Simulation summary

HCOOH* + F* → HCOO* + HF* over Mo(110) at an F precoverage of 10.7 per nm², in-plane cell area 1.12 nm²
functional: harmonic transition-state theory on RPBE//rev-vdW-DF2
remark: an adsorbed state may be short-lived; the layer rearranges into a higher form than its reference, and a lower one may exist; the layer has a lower arrangement that the search missed
log10 k_b (s⁻¹ per site, unit coverages) at 300 °C: 9.0

SiHI2(ads) → SiHI(ads) + I(ads) on hexagonal MoSi2(10-11) (Si termination)
functional: harmonic transition-state theory on r2SCAN+rVV10//rev-vdW-DF2
remark: the same calculation in rev-vdW-DF2 missed its lab check on barriers; the surface itself rearranges
log10 k_b (s⁻¹ per site, unit coverages) at 300 °C: 4.9

reaction H2* → 2 H* on Ru(0001) precovered with 2.5 chd per nm², 1.59 nm² cell, chd: 1,3-cyclohexadiene
functional: harmonic transition-state theory on optB88-vdW//rev-vdW-DF2
remark: the same calculation in rev-vdW-DF2 missed its lab check on clean surfaces' barriers
log10 k_b (s⁻¹ per site, unit coverages) at 300 °C: 7.3
log10 γ (reaction probability per gas-phase collision with the surface, no blocking by the layer, 300 °C): -0.5

iodine loss from adsorbed SiBrI (SiBrI* → SiBr* + I*) on the Si/Ti-terminated C54-TiSi2(131) slab with bulk axes a < b < c
functional: harmonic transition-state theory on RPBE//rev-vdW-DF2
remark: a lower path, on which other bonds change too, may exist; the barrier may be far too high, as the path may not begin at the reactant's lowest pose; the path may not begin at the reactant's pose
log10 k_b (s⁻¹ per site, unit coverages) at 300 °C: 7.0